{"compound": "GeSi₂", "space_group": "I4₁/amd", "method": "QSGW with the vertex", "vertex-corrected QSGW band gap [eV]": 1.24, "minimum direct band gap from QSGW with vertex corrections [eV]": 1.24}
{"compound": "LiBTeO₅", "space_group": "Cc", "system": "(111̄) surface plane", "method": "r2SCAN", "remark": "perhaps lowered by a distortion", "specific surface energy [J/m2]": 1.38}
{"compound": "NaC₇Bi₃", "space_group": "P6/m", "method": "r2SCAN+rVV10", "density ρ [g cm⁻³]": 6.45, "energy above the convex hull of competing phases [meV per atom]": 53, "atomisation energy per atom [eV per atom]": 5.72, "DOS at E_F [per eV per atom]": 0.15}
{"compound": "NaPb2BiSe2S2", "space_group": "R-3m", "method": "r2SCAN+rVV10", "magnetic moment per atom [μB/atom]": 0.00}
{"compound": "YCo intermetallic", "space_group": "Pm3̄m", "method": "r2SCAN", "bulk modulus B [GPa]": 73}
{"compound": "MgZrTa2N4", "space_group": "P-3m1", "method": "r2SCAN", "magnetic moment per atom [μB/atom]": 0.00}
{"compound": "Sc₂Mg₂Ag intermetallic", "space_group": "I4/mmm", "method": "r2SCAN+rVV10", "rigidity modulus [GPa]": 32, "modulus of elasticity [GPa]": 81}
{"compound": "beryllium zirconium tantalum bromide (BeZr₄Ta₂Br₁₂)", "space_group": "P1̄", "system": "(101̄) surface plane", "method": "r2SCAN+rVV10", "specific surface energy [J/m2]": 0.27}
{"compound": "Mg2SiS4", "space_group": "Fd-3m", "method": "r2SCAN+rVV10", "theoretical energy band gap [eV]": 1.71}
{"compound": "AlIr2O6", "space_group": "P42/mnm", "system": "(110) surface", "method": "r2SCAN", "workfunction [eV]": 6.45}
{"compound": "TiMo₅HTe₈", "space_group": "P3₁", "method": "r2SCAN", "density ρ [g cm⁻³]": 6.93, "energy above the convex hull of competing phases [meV per atom]": 25, "atomisation energy per atom [eV per atom]": 3.91, "DOS at E_F [per eV per atom]": 0.53}
{"compound": "Sc₂ZrWOs₄ intermetallic", "space_group": "P4/mmm", "method": "r2SCAN", "rigidity modulus [GPa]": 121, "modulus of elasticity [GPa]": 310}
{"compound": "Ac2O2Te", "space_group": "I4/mmm", "method": "r2SCAN", "⟨γ⟩_Wulff [J/m2]": 0.70, "relative area of the most exposed facet family in the Wulff construction [%]": 74, "Wulff shape flatness": 1.36, "Wulff shape elongation": 1, "sphericity of the Wulff shape": 0.89, "formation energy of a 5 nm nanoparticle [eV per atom]": -3.138}
{"compound": "mercury zirconium nitride (HgZr₄N₃)", "space_group": "P6₃/mmc", "method": "PBEsol", "formation enthalpy [eV per atom]": -1.55}
{"compound": "titanium gallium nitride (Ti₃Ga₂N₂)", "space_group": "P3̄m1", "system": "(101̄2) surface plane", "method": "r2SCAN", "specific surface energy [J/m2]": 1.30}
{"compound": "actinium magnesium hafnium telluride (Ac₂MgHfTe₆)", "space_group": "P2₁/c", "system": "(102) surface plane", "method": "the study of adsorption in HSE06+D4 (starting from r2SCAN+rVV10's structures)", "CO adsorption energy (HSE06+D4) [eV]": -0.94}
{"compound": "CsKAl6O4N4", "space_group": "C222", "system": "(010) surface", "method": "r2SCAN+rVV10", "specific surface energy [J/m2]": 0.37}
{"compound": "ThCr2Si2-type LuIr₂Si₂", "method": "r2SCAN", "magnetic moment per atom [μB/atom]": 0.00}
{"compound": "Yb6Nb13C18", "space_group": "R-3", "system": "interstitial H", "method": "r2SCAN", "binding energy E_b of one inserted H atom [eV]": 0.45, "partial atomic volume of a single added H atom [Å3]": -0.6, "M_tot(host cell + one H atom) − M_tot(host cell) [Bohr magnetons]": 0.00}
{"compound": "cubic antiperovskite Ba₃BiN", "system": "(211) surface plane", "method": "r2SCAN", "specific surface energy [J/m2]": 0.49}
{"compound": "calcium palladium oxide (Ca₅Pd₇O₁₂)", "space_group": "Pmma", "method": "r2SCANh", "theoretical energy band gap [eV]": 0.72}
{"compound": "iridium osmium oxide (IrOs₂O₆)", "space_group": "P4₂/mnm", "system": "(102) surface plane", "method": "r2SCAN", "specific surface energy [J/m2]": 2.03}
{"compound": "Gd3CuO6", "space_group": "P-1", "system": "(110) surface", "method": "r2SCAN", "specific surface energy [J/m2]": 0.91}
{"compound": "wadsleyite (Mg2SiO4)", "space_group": "Imma", "system": "(013) surface", "method": "r2SCAN", "remark": "may be polar", "specific surface energy [J/m2]": 1.82}
{"compound": "Cr2HfO8", "space_group": "P-1", "method": "r2SCAN+rVV10", "mean atomic volume [Å^3/atom]": 14.6}
{"compound": "sodium barium calcium phosphide (Na₃Ba₂₄Ca₄₆P₄₇)", "space_group": "P31m", "method": "r2SCAN", "mean atomic volume [Å^3/atom]": 30.9}
{"compound": "PbCu7W8O32", "space_group": "C2", "method": "HSE06", "theoretical energy band gap [eV]": 2.15}
{"compound": "ZrCo₂Be₂ intermetallic", "space_group": "C2/m", "method": "r2SCAN", "rigidity modulus [GPa]": 58, "modulus of elasticity [GPa]": 153}
{"compound": "ScGe2", "space_group": "Cmcm", "method": "r2SCAN", "rigidity modulus [GPa]": 60, "modulus of elasticity [GPa]": 147}
{"compound": "manganese titanium oxide (MnTi₃O₈)", "space_group": "Cmmm", "method": "r2SCAN+U", "bulk modulus B [GPa]": 236}
{"compound": "copper vanadium molybdenum nitride (CuVMo₂N₄)", "space_group": "P6̄m2", "method": "r2SCAN", "magnetic moment per atom [μB/atom]": 0.00}
{"compound": "Ba₂Ge₂BN", "space_group": "P2₁/m", "method": "r2SCAN+rVV10", "density ρ [g cm⁻³]": 4.99, "energy above the convex hull of competing phases [meV per atom]": 13, "atomisation energy per atom [eV per atom]": 4.90, "DOS at E_F [per eV per atom]": 0.16}